Calculations on MnF(H2O)5⁺ (aq) (sextet state, octahedral geometry) with ωB97M-V/SMD//B3LYP-D4 with no outer waters yield an intrinsic atomic orbital (IAO) charge of the Mn atom of 1.46 e, a net charge on the F ligand from IAO population analysis of -0.84 e, a ⟨q_IAO⟩ of the H₂O ligands of 0.07 e, an IAO charge on the most positive H of 0.431 e and an unpaired spin population on the Mn atom of 4.79. With ωB97M-V/SMD//B3LYP-D4 with no outer waters, we obtain for aqueous-phase [Mn(NH3)3(H2O)3]2+ (sextet state, octahedral geometry) an intrinsic atomic orbital (IAO) charge of the Mn atom of 1.44 e, a mean IAO charge per ammine ligand of 0.12 e, a ⟨q_IAO⟩ of the H₂O ligands of 0.07 e, an IAO charge on the most positive H of 0.429 e and an unpaired spin population on the Mn atom of 4.81. With ωB97M-V/SMD//B3LYP-D4 with no outer waters, we obtain for aqueous [Mn(O2)(H2O)4]⁺ (distorted octahedral, quintet, ligand bound by 2 O; ligand, in any protonation state: peroxide) (remark: spin-contaminated) an intrinsic atomic orbital (IAO) charge of the Mn atom of 1.53 e, an intrinsic atomic orbital (IAO) charge of the O2 ligand of -0.94 e, a ⟨q_IAO⟩ of the H₂O ligands of 0.10 e, an IAO charge on the most positive H of 0.445 e and an unpaired spin population on the Mn atom of 4.26. Calculations on the aqueous [MnF2(H2O)4] complex (sextet state, octahedral geometry) with ωB97M-V/SMD//B3LYP-D4 with no outer waters yield an intrinsic atomic orbital (IAO) charge of the Mn atom of 1.45 e, an average IAO charge per F ligand of -0.85 e, a ⟨q_IAO⟩ of the H₂O ligands of 0.06 e, an IAO charge on the most positive H of 0.426 e and an unpaired spin population on the Mn atom of 4.79.